Computed values

Task: estimate the r2SCANh result for La7Ti8RuSb8O48 in C2.
Answer: largest atomic moment 2.05 μB and magnetisation 0.04 T

Q: What does r2SCAN+rVV10 give for the (31-1) surface of Y2Hf2N3 in C2/m?
A: The surface energy is 1.55 J/m².

Q: What does r2SCAN+rVV10 give for monoclinic Ge3AsTe6 in P2_1/m, no. 11?
A: The bulk modulus is 28 GPa.

Q: What does r2SCAN+rVV10 give for the (001) surface of SnSe3 in P21/m?
A: The surface energy is 0.24 J/m².